{"formula": "Ge7C", "sg": "P-43m, #215", "xc": "GFN1-xTB (tight binding)", "estimated Vickers hardness (empirical correlation) [GPa]": 5.470, "vL (polycrystal) [km s⁻¹]": 5.099, "transverse wave speed cT in a polycrystalline solid [km s⁻¹]": 2.670, "Debye temperature from elastic constants [K]": 321.0}